Simulation summary

Na2Zr7N10 (space group C2/m, #12), interstitial helium (He_i) by DFT-r2SCAN (remark: in a cell of 38 atoms) → binding energy of one added He atom -0.15 eV, volume that one added He atom takes up 1.2 Å³
alpha-ThC2 (space group C2/c, #15), interstitial helium (He_i) by DFT-r2SCAN (remark: in a cell of 18 atoms) → binding energy of one added He atom -1.96 eV, volume that one added He atom takes up 9.8 Å³
ScZr4N4 (space group I4/m, #87), interstitial helium (He_i) by DFT-r2SCAN (remark: in a cell of 18 atoms) → binding energy of one added He atom -2.76 eV, volume that one added He atom takes up 3.7 Å³
Pd7Al13 (space group Pm, #6), interstitial helium (He_i) by DFT-r2SCAN (remark: in a cell of 40 atoms) → binding energy of one added He atom -1.12 eV, volume that one added He atom takes up 3.9 Å³
Hf2TaAlC2 (space group P6_3/mmc, #194), interstitial helium (He_i) by DFT-r2SCAN (remark: in a cell of 36 atoms) → binding energy of one added He atom -1.72 eV, volume that one added He atom takes up 3.8 Å³
Al8CO4N4 (space group P6_3mc, #186), interstitial helium (He_i) by DFT-r2SCAN → binding energy of one added He atom -1.93 eV, volume that one added He atom takes up 3.9 Å³, change of the cell's net moment with one He atom added 0.00 μB
gadolinium aluminum garnet (Gd3Al5O12), interstitial helium (He_i) by DFT-r2SCAN → binding energy of one added He atom -1.58 eV, volume that one added He atom takes up 3.4 Å³, change of the cell's net moment with one He atom added 0.00 μB
Pa3SbN4 (space group P4/mmm, #123), interstitial helium (He_i) by DFT-r2SCAN → binding energy of one added He atom -1.26 eV, volume that one added He atom takes up 2.3 Å³, change of the cell's net moment with one He atom added 0.00 μB